Computed values

triclinic Ag3Zn4Al4 in #2 by r2SCAN meta-GGA => interband ε2 (0.5 eV) 143, interband ε2 (0.75 eV) 74, interband ε2 (1 eV) 55, interband ε2 (1.25 eV) 43, interband ε2 (1.5 eV) 30, interband ε2 (2 eV) 17
hexagonal Y3MnInS7 in #173 by r2SCAN meta-GGA => volume 21.7 Å³ per atom